TlYTe2 [R-3m], (10-17) slab by r2SCAN+rVV10 -> γ_surf 0.43 J/m2
YMnCo4 [F-43m], (3 1 1) slab by r2SCAN -> γ_surf 1.94 J/m2